| Formula | Space group | System | Method | Remark | Result |
|---|---|---|---|---|---|
| hexagonal La2O3 | P-3m1 | aluminum substitutional on lanthanum, net spin 1 μB at charge +1 and 0 μB at charge 0 | r2SCAN | the host itself traps this carrier about as well; this method missed its lab check | ε(+/0) − E_v 0.09 eV; E_c − ε(+/0) 4.14 eV |
| CaTiO3 in the perovskite structure with 4 La and 4 Al substituting for Ca and Ti, respectively, per 8 f.u. | - | one quasi-random cell, stress-free, space group P1, pseudocubic axes a ≤ b ≤ c | PBEsol on r²SCAN+rVV10 geometries | not checked against measurements | mean Z*_aa(Ti) 5.97 e; mean Born charge of titanium in the b direction 5.84 e; site-averaged BEC of Ti along c 6.00 e; mean Z*_aa(Al) 3.36 e; mean Born charge of aluminum in the b direction 3.37 e; site-averaged BEC of Al along c 3.38 e |
| one W atom on free-standing monolayer 1H-WSe2 with one W vacancy | - | - | HSE06+rVV10 on r²SCAN+rVV10 geometries | the same calculation in r2SCAN+rVV10 missed its lab check | depth of the deepest binding site below the free-atom energy (positive if bound) 14.68 eV; energy at the most stable site relative to an adatom on the pristine sheet -13.51 eV |
| amorphous oxide of Ga and Zn in the atomic ratio 2:1 | - | Ga atom (bonded to 4 O at 1.82 to 1.87 Å) (the higher in coupling of 2 such), defect-free, quenched sample 1 | r2SCAN | such values missed their lab check; a learned potential made the glass | NQCC C_Q for Ga-71 17.2 MHz; EFG asymmetry parameter η 0.76 |
| Al | Fm-3m | in tension along [110], other stresses relaxed | r2SCAN | - | length of the most stretched Al–Al bond at 12.5% tensile strain 3.173 angstrom; length of the most stretched Al–Al bond at 15% tensile strain 3.243 angstrom; length of the most stretched Al–Al bond at 17.5% tensile strain 3.314 angstrom |
| bare α-Al2O3 (0001) substrate | - | surface Al atom (bonded to 3 O, and to O of the adsorbate; 0.5 Å above the adsorbate-free surface's top heavy atom) beside reacted EtCOOH (split into C3H5O2 (on Al) and H (on O)), coverage 0.73 per nm² | PBEsol ΔSCF on r²SCAN+rVV10 geometries | other products may be lower | Al 2p3/2 core-level shift with respect to the substrate line 0.17 eV |
| Ti | P63/mmc | C migration by the interstitial mechanism, in the fastest direction, within the (001) plane | r²SCAN + harmonic transition-state theory | this method missed its lab check on diffusivities | log10 diffusivity (m²/s, T = 100 °C) -32.6; log10 diffusivity (m²/s, T = 400 °C) -20.7; log10 diffusivity (m²/s, T = 800 °C) -15.2; diffusion activation energy Q (from the slope of the Arrhenius plot at 400 °C) 1.98 eV; log10 D_0 (D_0 in m²/s, T = 400 °C) -5.9 |
| hydrogen-passivated silicon (110) surface outside the reaction site | - | reaction PH3(g) → PH2* + H* (dissociative adsorption) at two bonded surface atoms (bare Ge and bare Ge), 1.25 nm² cell | transition-state theory on HSE06-D3(BJ)//r²SCAN+rVV10 with a ωB97M-V cluster correction | r2SCAN+rVV10 missed its lab check on barriers | common logarithm of the rate constant in s⁻¹ for the adsorbed reactant to cross the barrier at 800 °C 7.6; common logarithm of the rate constant in s⁻¹ for the adsorbed reactant to cross the barrier at 1000 °C 8.3 |
| the aqueous cleavage of the Si-N bond of Si(NH2)3-NHSi(CH3)3 (a cluster model of SiCN) by water (helped by H3PO4) | - | 3 further explicit waters, etchant at 1 mol/L, associative path | LC-ωPBE-D3(BJ)/SMD//B3LYP-D4 | this method missed its lab check | Gibbs free energy of the reactant complex relative to the separated reactants at 25 °C -27.9 kJ/mol; ΔG of TS1 for Si-O bond formation at 25 °C with respect to the separate reactants -5.0 kJ/mol; G_rel of the 1st intermediate (adduct, T = 25 °C, referenced to separated reactants) -24.1 kJ/mol; relative Gibbs energy of TS2 (2 H transfers, 25 °C, separated reactants = 0) -13.2 kJ/mol; G(INT2, adduct) − G(separated reactants) at 25 °C -80.6 kJ/mol; ΔG(INT3, adduct) vs. separated reactants at 25 °C -66.1 kJ/mol |
| amorphous In-Ga-Zn oxide (In:Ga:Zn = 5:1:6) | - | O atom (bonded to 4 Zn; 3.49 Å from the defect) at an O vacancy (charge 0; the missing O was bonded to 2 In and 2 Zn; nearest metals Zn at 2.1 Å, In at 2.3 Å, Zn at 2.3 Å, In at 2.5 Å and Zn at 2.9 Å) | r2SCAN | such values missed their lab check; a learned potential made the glass; it may ionize in a larger cell | oxygen-17 quadrupolar coupling C_Q -3.40 MHz; EFG asymmetry parameter η 0.55 |
| O2 adsorbed on Ge(100)-(2×1), with one OH and one H on each dimer, and every OH on the same side of the row | - | coverage 0.78 per nm², intact | r²SCAN+rVV10 | at best metastable, as a reacted form is lower in r2SCAN+rVV10; a bond of the surface opens | energy cost of deforming the surface to its adsorbed geometry 2.93 eV; adsorbate contribution to the deformation energy 1.64 eV; adsorbate-surface interaction energy relative to the deformed fragments -5.27 eV; nonlocal dispersion contribution to the adsorption energy -0.12 eV; change in zero-point energy upon adsorption 0.06 eV; ω_max of the adsorbate (harmonic) 839 cm^-1 |
| polar orthorhombic (Pca21) HfO2 with Dy on 6.25% of the cation sites and compensating vacancies on 1.56% of the O sites | - | stress-free, one quasi-random Hf30Dy2O63 cell | PBEsol | not checked against measurements | bulk modulus (Voigt–Reuss–Hill average) 212 GPa; Hill-averaged shear modulus 103 GPa |
| a-InGaZnO4 cooled at a rate of 270 × 10¹² K/s | - | Ga atom (bonded to 5 O at 1.91 to 1.98 Å), defect-free, quenched sample 5 | r2SCAN | such values missed their lab check; a learned potential made the glass | NQCC C_Q for Ga-71 20.3 MHz; EFG asymmetry parameter η 0.36 |
| Ru-Al compound RuAl | Pm-3m | substitutional O (O_Ru) in the off-centre configuration | RPBE + defect scattering theory | not checked against measurements | dilute-limit defect resistivity per at.% 9.88 μΩ cm per at.% |
| wurtzite-structure GaN with 25% of its cation sites occupied by Sc | - | (0001) film at +3% biaxial strain, one quasi-random Ga36Sc12N48 cell, uniform polarization reversal through the layered hexagonal structure | r²SCAN+rVV10 | - | V_TS per cation 22.85 Å3; c/a ratio at the transition state 1.385; calculated band gap (at the transition state) 2.13 eV |
| Si(001)-(2×1):H surface, apart from the reacting sites | - | reaction SiH2Cl2(g) → SiHCl2* + H* (dissociative adsorption) at neighbouring atoms of two dimers in one row (bare Si and bare Si), 2.36 nm² cell | r²SCAN+rVV10 | - | difference in zero-point energy between the transition state and the adsorbed state -0.05 eV; zero-point energy correction to the transition-state energy relative to the separated reactants -0.04 eV; ΔZPE_ads before reaction 0.00 eV; difference in zero-point energy between the product and the separated reactants (product minus reactants) 0.02 eV |
| amorphous oxide of In and Zn in the atomic ratio 1:5 | - | Zn atom (bonded to 4 O; 2.54 Å from the defect) at interstitial H (charge -1; as a hydroxyl; nearest metals Zn at 2.3 Å, Zn at 2.4 Å, Zn at 2.4 Å, Zn at 2.5 Å and In at 2.8 Å) | HSE06 on r²SCAN geometries | such values missed their lab check; a learned potential made the glass; it may ionize in a larger cell; metals trap two of the electrons, and in HSE06 such forms are almost never as stable as charge +1; the sign means little, as η is near 1 | C_Q(⁶⁷Zn) -18.2 MHz |
| Zn–Se pair (neutral atoms, isolated) | - | lowest electronic state found | scalar-relativistic r²SCAN | - | HOMO energy at 2 Å -5.73 eV; HOMO energy at 2.2 Å -5.53 eV |
| Ru_Cu defect 3.6 Å below the Cu(100) surface | - | - | r²SCAN+rVV10 on rescaled rev-vdW-DF2 geometries | the same calculation in rev-vdW-DF2 missed its lab check on pure metals | substitutional energy of Ru at the Cu site (μ_Ru and μ_Cu from the pure solids) 1.04 eV; impurity segregation energy, E(this site) − E(same site type 5.4 Å deep) 0.05 eV |
| gaseous SbHCl⁻ | - | anion of: chlorohydridoantimony | ωB97M-V//ωB97X-D3(BJ) | - | ground-state 2S + 1 value 1 |
| the reaction cyclo[CCCH2CH2CCCH2CH]* → cyclo[CCCH2CHCCCHCH2]* + H* on Rh(211) | - | - | harmonic transition-state theory on optB88-vdW//rev-vdW-DF2 | the same calculation in rev-vdW-DF2 missed its lab check on barriers | base-10 logarithm of the forward reaction rate constant in s⁻¹ at 200 °C 6.1; base-10 logarithm of the forward reaction rate constant in s⁻¹ at 300 °C 7.3; base-10 logarithm of the forward reaction rate constant in s⁻¹ at 400 °C 8.2; common logarithm of the rate constant of the back reaction in s⁻¹ per site, at 300 °C and unit coverages 6.0 |
| Ni adatom on a freestanding 2H-MoSe2 monolayer | - | - | r²SCAN+rVV10 | such values missed their lab check | ε(+/0) − E_v -0.04 eV; E_c − ε(+/0) 1.61 eV; (+1/0) charge transition level relative to the vacuum level -5.62 eV |
| Cl on O's site in amorphous In-Ga oxide (In:Ga = 1:1) | - | at an O site originally bonded to Ga at 1.83 Å, In at 2.09 Å, In at 2.10 Å | DD-PBE0 | a learned potential made the glass; not checked against measurements; one site in one model | ΔE_rxn of O vacancy filling (½Cl2 reference, charge 0 → +1, E_F = E_C, negative when favored) -1.42 eV; ΔE_rxn of O vacancy filling (½Cl2 reference, charge +2 → +1, E_F = E_C, negative when favored) -1.58 eV |
| single Cu adatom on the Ta_0.75Pt_0.25 top layer of Ta(110) | - | - | r²SCAN+rVV10 | not checked against measurements; the added element's arrangement is assumed | E_a for hopping along the fast-diffusion direction 0.492 eV |
| electron-impact dissociative attachment of SiF2I2 gas forming SiF2I and I⁻ | - | - | ωB97M-V//ωB97X-D3(BJ) | not checked against measurements | thermodynamic threshold energy at 0 K 0.23 eV |
| a C dangling bond (backed by three Si) near the interface of SiO2 on the polar faces of 4H-SiC | - | 0.8 Å into the 4H-SiC from interface 2, the C face, (000-1), of 4H-SiC against SiO2, total charge 0, reaction: C• + H2 → C-H + H | HISS | one path at one site in one model; the same calculation in HSE06 missed its lab check | forward activation energy 0.73 eV; E_TS − E_FS 0.65 eV; reaction energy, ΔE 0.08 eV |
| reaction BC* → B* + C* on Si-terminated MnP-type RhSi(011) (axes b < a < c) | - | - | rev-vdW-DF2 | this method missed its lab check; only an estimate, as no saddle converged | transition-state energy relative to the adsorbed reactant 1.90 eV |
| monoclinic HfO2 | - | sulfur-oxygen pair (S_O–O_i), charge -2, on the O site with 3 Hf at 2.04 to 2.14 Å, atom: S with 5 Hf at 2.40 to 3.07 Å and 9 O at 2.60 to 3.01 Å, part of the defect | HSE06 ΔSCF on r²SCAN geometries | such values missed their lab check, which had only other elements | S 2p BE shift referenced to the sulfur-on-oxygen defect with charge 0 -0.52 eV |
| Cl occupying Si sites at the (211) twin boundary of C11b WSi2 | - | substituting on the most compressed Si site, one solute atom per 0.85 nm² | r2SCAN | not checked against measurements | segregation energy relative to a substitutional site in bulk WSi2 (negative = favorable segregation) -0.78 eV |
| decomposition of surface-bound SiCl2SiCl3 to surface-bound SiCl3 and SiCl2 on silicon-terminated tetragonal MoSi2(112) | - | - | r²SCAN+rVV10//rev-vdW-DF2 | the same calculation in rev-vdW-DF2 missed its lab check; only an estimate, as no saddle converged | transition-state energy relative to the adsorbed reactant 0.67 eV |
| wurtzite Al0.67Sc0.33N carrying Mg on the cation sublattice at 2.08% site occupancy and O on the anion sublattice at 2.08% site occupancy | - | stress-free, one quasi-random Al31Sc16MgN47O cell, lowest unconstrained path found for polarization reversal in 48 formula units | r2SCAN | not checked against measurements | energy barrier to polarisation reversal, ΔE_b 63.8 meV per formula unit |
| amorphous oxide with a metal composition of In:Ga:Zn = 1:2:1 | - | O atom (bonded to 2 In and 2 Ga; 2.61 Å from the defect) at an O vacancy holding one H (charge +1; as H on metal; the missing O was bonded to 3 In and 1 Ga; nearest metals In at 1.9 Å, In at 2.5 Å, In at 2.6 Å, Ga at 2.7 Å and Zn at 3.0 Å) | LAK on r²SCAN geometries | such values missed their lab check; a learned potential made the glass; includes a lasting rearrangement of the glass | oxygen-17 quadrupolar coupling C_Q -1.02 MHz |